Computed values

compound, system, theory, remark, XPS chemical shift ΔE_b of the In 3d level relative to its mean in the defect-free film [eV]
a-In–Ga–Zn–O with cation ratio In:Ga:Zn = 2:1:1, "In atom (neighbours O at 2.07, 2.10, 2.15, 2.19 and 2.40 Å; nearest metal Zn at 3.31 Å; 3.0 Å from the defect) at interstitial H (charge +1; as a hydroxyl; nearest metals Zn at 2.3 Å, Zn at 2.3 Å, In at 2.6 Å, Ga at 2.8 Å and In at 3.0 Å)", LAK ΔSCF on r2SCAN geometries, "not checked against measurements; a learned potential made the glass; without the cell's charged background, about 0.2 eV higher per unit of positive charge", 0.65